* orthorhombic CaNiIn4 (No. 63), after r2SCAN structural relaxation, unit cell with a < c < b: PBEsol specific Sharvin conductance, (001) plane 0.460 ×10¹⁵ S/m², specific Sharvin conductance, (100) plane 0.548 ×10¹⁵ S/m², specific Sharvin conductance, (010) plane 0.395 ×10¹⁵ S/m², specific Sharvin conductance, (110) plane 0.544 ×10¹⁵ S/m², specific Sharvin conductance, (101) plane 0.525 ×10¹⁵ S/m², specific Sharvin conductance, (011) plane 0.465 ×10¹⁵ S/m²